First-principles data

ordered Sn₀.₂₅Si₀.₇₅O₂ (P2/m), biaxial ε_∥ = +0.8%, (001) plane by rigid-ion Morse (force field) => volume per atom 9 A^3/atom
ZnAl2P2I2 (R3m), at 4 GPa by rVV10 => volume per atom 25 A^3/atom
Mg₆Cd₂CN (P4/mmm) by PBE => volume per atom 17 A^3/atom
rhombohedral KNbO₃ (R3m), biaxial ε_∥ = +1.6%, (0001) plane by HSE06@PBE => calculated minimum direct band gap 5.368 eV